Simulation summary

- CoNi2Si4V2(11-20) (#156), thickness t = 7.5 Å: r²SCAN DOS within ~0.2 eV of E_F 0.458 states/eV per atom, spin polarisation in the vicinity of the Fermi level 53.70 %, largest local magnetic moment (spin contribution) 2.553 μB
- HfNi4Si2 (#136): HSE DOS within ~0.4 eV of E_F 0.517 states/eV per atom
- Cr2Pd2Ag3Au (Fmmm): r²SCAN volume 16 A^3/atom
- titanium trisulfide (#63): rVV10 calculated direct gap E_g,dir 0.247 eV; vs lab value: TiS3 (P21/m): band gap = 1.3 eV
- AsMgPd2, thin (001)-oriented layer, slab thickness of about 8 Å, indexed in the ordered cell, Mg atoms nearest the surface replaced with Zn: r²SCAN DOS within ~0.2 eV of E_F 0.450 states/eV per atom
- Al4BaPt4 (#87): HSE calculated energy band gap 0.0 eV
- LuScMn2Ru2Si4 (C222): r²SCAN DOS within ~0.4 eV of E_F 0.342 states/eV per atom, spin polarisation in the vicinity of the Fermi level 15.64 %, polycrystalline shear modulus in the Voigt-Reuss-Hill approximation 81.84 GPa, E_Hill 208.1 GPa, largest local magnetic moment (spin contribution) 3.045 μB, alloy formation enthalpy from the I-4m2 parent compounds ScMnRuSi2 and LuMnRuSi2 1.255 meV per atom
- FeMn3P2 (#6), Cr_Fe, substituted fraction x = 1/4: r²SCAN (remark: doubtful) unit-cell edge length a 6.078 Å, cell parameter along the b axis 3.525 Å, lattice constant c 6.905 Å, average distance from the dopant site to its 4 nearest neighbors 2.286 Å, relative variation of the volume per atom 2.263 %